DFT results

Formula  Symmetry  System  Method  Remark  Result
monoclinic HfZrS2Te2  Cm  free-standing 2D crystal, layer count 1  rVV10  -  near-Fermi-level density of states (DOS, window half-width ≈ 0.2 eV) 0.157 states/eV per atom
ilmenite-type LiNbO3  -  Fe substitutional on Li, 1 of 8 replaced  r2SCAN  -  a 5.213 angstrom; unit-cell edge length c 14.14 angstrom; ⟨d⟩ from the doped site to its 6 NNs 2.126 angstrom; volume change per atom -0.458 %
tetragonal SrCaMo2O8  I-4  -  HSE06  -  orientationally averaged effective hole mass (harmonic average) 2.336 m_0; excess enthalpy over a mechanical mixture of I41/a SrMoO4 and I41/a CaMoO4 7.407 meV atom⁻¹
monoclinic CsSnSb  C2/m  -  PBEsol  -  near-Fermi-level density of states (DOS, window half-width ≈ 0.2 eV) 0.141 states/eV per atom; GH 7.44 GPa; polycrystalline Young's modulus (Hill) 19.38 GPa; Voigt-Reuss-Hill Poisson ratio ν_VRH 0.302; longitudinal sound speed in the polycrystalline material 2.237 km s⁻¹; transverse sound velocity vt of the polycrystalline aggregate 1.193 km s⁻¹
tetragonal MnAlSi  P4/nmm  Pb substitutional on Al, 1 of 8 replaced  r2SCAN  -  near-Fermi-level density of states (DOS, window half-width ≈ 0.4 eV) 0.378 states/eV per atom; near-EF spin polarization 21.43 %; M_tot per cell 18.23 μB; largest local spin magnetic moment μ_spin 2.536 μB
hexagonal HfTa2Nb3N6  P-6m2  S substitutional on N (next to 6 Nb), 1 of 24 replaced  r2SCAN  -  a 3.002 angstrom; unit-cell edge length c 16.89 angstrom; ⟨d⟩ from the doped site to its 6 NNs 2.347 angstrom; volume change per atom 1.948 %
orthorhombic HfSiC2  Pmc21  -  r2SCAN  -  heat of formation -0.3 eV/atom
Zn2GeSiN4  Pm  neutral Si-on-Ge antisite, 32-atom cell, from the pure elements  LDA  doubtful: it includes the strain energy of another functional's geometry  formation energy -2.0 eV
tetragonal Ba3Fe2SnO9  P4/mmm  neutral O vacancy (site 4 of 4), cell size N_atoms = 30  HSE06  -  near-Fermi-level density of states (DOS, window half-width ≈ 0.4 eV) 0.002 states/eV per atom; M_tot per cell 18 μB; largest local spin magnetic moment μ_spin 4.048 μB
hexagonal Pt2Si3  P63/mmc  Co substitutional on Si (4-fold site), 1 of 18 replaced  PBEsol  -  near-Fermi-level density of states (DOS, window half-width ≈ 0.4 eV) 0.358 states/eV per atom
hexagonal Lu3NiAl3Ge2  P-62m  -  PBEsol  -  near-Fermi-level density of states (DOS, window half-width ≈ 0.4 eV) 0.421 states/eV per atom
rhombohedral LiSnAs(10-11) surface  R-3m  14.4 Å thick film  HSE06  -  theoretical band gap 0.7 eV
MgZrZn2  -  (110)-cut slab, approximately 12 Å thick, with Li on the outermost Mg sites  HSE06  -  theoretical band gap 0.0 eV
hexagonal YAuO2(10-10) surface  P63/mmc  6.1 Å thick film  HSE06@PBE  -  electron affinity (EA) 2.4 eV
cubic BaSrTiSnO6  F-43m  -  PBEsol  doubtful  CBM effective mass 2.99 m_0
trigonal Mg3Y3PdCuAl  P3  neutral Mg vacancy, cell size N_atoms = 27  HISS  -  near-Fermi-level density of states (DOS, window half-width ≈ 0.4 eV) 0.583 states/eV per atom
TaVW4  P4/mmm  (110) surface, 8.9 Å film  HSE12+SOC  -  theoretical band gap 0.0 eV
cubic Rb2MnCl6  Fm-3m  -  vdW-DF-cx  -  largest local spin magnetic moment μ_spin 2.859 μB
hexagonal BaAlGaO4  P63  -  r2SCAN  -  CBM effective mass 0.43 m_0
BeCdZn2S4  Cm  neutral Be vacancy (site 2 of 2), 32-atom cell  r2SCAN  -  M_tot per cell 1.999 μB; largest local spin magnetic moment μ_spin 0.371 μB
ramsdellite TiO2  -  Au substitutional on Ti, 1 of 8 replaced  HSE06  -  substitution energy 11.6 eV
Rb2VF2Cl4  C2/m  (110) surface, 11.2 Å film  PBEsol  -  magnetization M 0.1 Bohr magnetons per atom
hexagonal La2Zn3Al6(10-10) surface  P-62m  20.1 Å thick film  HSE06  -  workfunction 3.7 eV
12H polytype of CdI2  P-3m1  free-standing 2D crystal, 2-layer-thick film  HSEsol  -  E_vac − E_VBM 7.0 eV